compound, symmetry, case, theory, remark, result
monoclinic BaScAuS3, P21/m, -, DFT-HSE06, -, calculated max. energy gap near EF 0.818 eV; calculated energy gap between occupied and unoccupied states 0.818 eV
monoclinic Sn7Ge2Si7, P2, "point defect Bi_Sn (site 4 of 5), on 1 of 14 sublattice sites", DFT (LDA), doubtful: it includes the strain energy of another functional's geometry, substitutional energy 1.08 eV
tetragonal Mg3Cd2ZnTe6, P-4m2, "point defect As_Te (site 2 of 3), on 1 of 24 sublattice sites", DSH, doubtful, calculated max. energy gap near EF 1.859 eV; total spin moment ms of the cell 1 μ_B; largest single-site spin moment (m_max) 0.343 μ_B
tetragonal Zr4CuAs, P4/mcc, "point defect Li_Cu, on 1 of 4 sublattice sites", GAM, -, DOS within ~0.4 eV of EF 0.933 states/eV per atom
tetragonal La3Cu2BiO8, P4mm, -, TASK, -, largest single-site spin moment (m_max) 0.021 μ_B
monoclinic BiSbSe2Te, P21/m, "ultrathin sheet, 1L nanosheet", r²SCAN+D3(BJ), -, cleavage energy 0.32 J m-2
tetragonal VCr4Ir5, P4/mmm, -, MACE-MPA-0 (machine-learned potential), -, E_f -0.24 eV per atom
rhombohedral Nb2CSe2, R-3m, -, rVV10, -, E_f -0.76 eV per atom
NbW4S10, Cm, -, rVV10, -, E_f -0.95 eV per atom
cubic MgNi4Zn, F-43m, "point defect In_Zn, on 1 of 4 sublattice sites", SCAN, doubtful: it includes the strain energy of another functional's geometry, substitutional energy -0.19 eV
orthorhombic VPd6Cu5, Cmmm, "(010) surface plane, film thickness 11.7 Å", DFT-PBEsol, -, work function φ 4.79 eV
orthorhombic LaSeCl, Pnma, "(100) surface plane, film thickness 7.5 Å", HISS, -, conduction band minimum below the vacuum level 3.67 eV
orthorhombic Sc2InAlN4, Cmmm, "point defect Ca_Sc, on 1 of 8 sublattice sites", revTPSS, doubtful: it includes the strain energy of another functional's geometry, substitutional energy 3.53 eV
tetragonal SrNiGe3, I4mm, "point defect Fe_Ni, on 1 of 5 sublattice sites", PBEsol+DMFT, -, highest long-lived on-site d-electron moment in the paramagnetic (PM) phase 0.344 μ_B; max. d-shell μ_inst 1.736 μ_B
Nb8Au, I4/mmm, "(100) surface, 4.8 Å film", r²SCAN+SOC, doubtful: it includes the strain energy of another functional's geometry, specific surface energy 2.76 J m-2
tetragonal Ag3In, I4/mmm, "(100) surface plane, film thickness 6.2 Å", DFT-r2SCAN, -, work function φ 4.20 eV